With DD-RSH-CAM, we obtain for Mg2SiO4 (space group P-3m1) (+3% biaxial strain in the (0001) plane) a theoretical bandgap energy of 8.84 eV. When unstrained Mg2SiO4 (forsterite, Pnma) is measured, the optical gap is 7.5 eV (single crystal, onset of absorption, possibly excitonic, band gap may be higher, optical transmission).
Calculations on V4Ga2CN (space group P-3m1) with PBEsol yield a compression modulus of 193 GPa.
Calculations on Mg4Zn2S3Se3 (space group P3m1) with HSE06 yield a theoretical bandgap energy of 3.20 eV.
With PBEsol, we obtain for BaSr3S4 (space group P4/mmm) an ε(0) of 12.9.
Calculations on CaNiZn4 (space group P-6m2) with r2SCAN yield an average DOS within approximately ±0.2 eV of the Fermi level of 0.450 states/eV per atom, a direction-averaged ωp of 5.526 eV, a Drude plasma frequency for light polarized in the basal plane of 4.865 eV, a Drude ħω_p (c-axis component) of 6.654 eV, an orientation-averaged ρλ product of 11.83 10⁻¹⁶ Ω m² and a basal-plane ρλ of 14.46 10⁻¹⁶ Ω m².
With PBEsol, we obtain for Ru2Pd4NiPtGe4 (space group I-42m) (remark: doubtful: the cell and its end members may not have kept one structure) a mixing energy relative to RuPd2NiGe2 and RuPd2PtGe2 in the P-4m2 structure of 9.426 meV/atom.
Calculations on AsAlNP (space group P222_1) with PBEsol yield an enthalpy of formation of -0.09 eV per atom.
With PBEsol, we obtain for KBa2BiO (space group P4/mmm) a c44 of 25.13 GPa, a Poisson's ratio νH in the Hill approximation of 0.221, a vL (polycrystal) of 3.535 km s⁻¹, a speed of sound (shear waves, polycrystal) of 2.116 km s⁻¹ and an elastic Debye temperature θD of 223.4 K.
With LDA, we obtain for CrAl4 (space group Im-3m) a volume per atom of 17.6 Å³ per atom.
With HSE06, we obtain for Ta2Ti2CN (space group P-3m1) a compression modulus of 244 GPa.
With PET-OMAD-S (machine-learned potential), we obtain for Ba2AgO2F (space group R-3m) a c44 of 11.63 GPa, a Poisson's ratio νH in the Hill approximation of 0.375, a vL (polycrystal) of 3.525 km s⁻¹, a speed of sound (shear waves, polycrystal) of 1.578 km s⁻¹ and an elastic Debye temperature θD of 188.5 K.
With PET-MAD-S 1.6 (machine-learned potential), we obtain for MgPbBeSnTe4 (space group P2/m) an enthalpy of formation of -0.37 eV per atom.
With PET-OMAD-S (machine-learned potential), we obtain for Au2In2SnSb (space group R3m) (remark: without LO-TO splitting) a maximum zone-center phonon frequency (no LO-TO splitting) of 128 cm-1.
With MACE-MPA-0 (machine-learned potential), we obtain for RbK3AuICl2 (space group Pm) an enthalpy of formation of -1.49 eV per atom.
With MS-PBEl, we obtain for LaHfAs (space group P4/nmm) an enthalpy of formation of -0.95 eV per atom.
With PBEsol, we obtain for WMo2AlC2 (space group P63/mmc) a compression modulus of 239 GPa.